Computed values

formula & space group & case & method & remark & result \\
\hline
FeNiLuO$_4$ & R3m & - & PET-OMat-S (machine-learned potential) & - & min. optical phonon freq. at Γ (imag. as negative) 86.09 1/cm \\
L12 Ni$_3$Cu & - & - & DFT-LDA & doubtful & magnetic moment 0.34 μ_B/atom \\
NiPtCo & Imm2 & - & DFT-LDA & - & magnetic moment 0.92 μ_B/atom \\
AlBNAs & R3m & (0001) biaxial strain, ε = -1.5% & DFT (PBEsol) & - & E$_{strained}$ − E$_{unstrained}$ 7.258 meV/atom; average in-plane normal stress (+ tensile, − compressive) -6.293 GPa \\
Mn2Co2N & Cmmm & - & DFT (PBEsol) & - & atomic volume 10.0 A^3/atom \\
TiSiC$_2$ & R3m & - & SevenNet-l3i5 (machine-learned potential) & - & arithmetic mean of the Voigt and Reuss shear moduli 60.61 GPa; Hill Young's modulus E$_H$ 161.3 GPa; elastic modulus C$_{11}$ 281.9 GPa; elastic modulus C$_{12}$ 102.9 GPa; elastic modulus C$_{13}$ 94.89 GPa; elastic modulus C$_{33}$ 280.3 GPa \\
Ru$_4$Cu$_3$SrO$_{12}$ & Im$\bar{3}$ & - & LAK & - & magnetic moment 0.40 μ_B/atom \\
Ga$_3$PAs$_2$ & Imm2 & uniaxial strain ∥ [001]: -1.5% & GFN1-xTB (tight binding) & without LO-TO splitting & ω$_{max}$(Γ) 310 1/cm \\
Sc4InN5 & I4/m & - & LAK & - & m$_h$* (harmonic average over directions) 0.474 m₀ \\
ordered TiSi$_{0.5}$Ge$_{0.5}$ & Pmma & under biaxial strain of +2% in the (010) plane, other dimensions fixed & DFT (PBEsol) & - & DOS within ~0.2 eV of E$_F$ 0.608 states/eV per atom; E$_{strained}$ − E$_{unstrained}$ 9.841 meV/atom; average in-plane normal stress (+ tensile, − compressive) 5.160 GPa \\
NiIrSr$_2$O$_6$ & I4/m & under 4 GPa pressure & optB88-vdW & - & total DOS at the Fermi energy 0.261 states/eV per atom; DOS spin polarization near E$_F$ 31.64 %; maximum atom-resolved spin moment 1.635 μ_B \\
Fe4CoNi & Amm2 & - & DFT (PBEsol) & - & magnetic moment 2.17 μ_B/atom \\